Simulation summary

We ran r2SCAN+U+rVV10 on CuSeO4·5H2O in P-1 and found that its occupation n_3d per Cu atom is 9.1, its normalized first moment of the occupied Cu 3d projected density of states about the VBM is -2.95 eV, its occupation n_1s per H atom is 0.4, its normalized first moment of the occupied H 1s projected density of states about the VBM is -7.05 eV, its occupation n_4p per Se atom is 1.4 and its normalized first moment of the occupied Se 4p projected density of states about the VBM is -5.42 eV.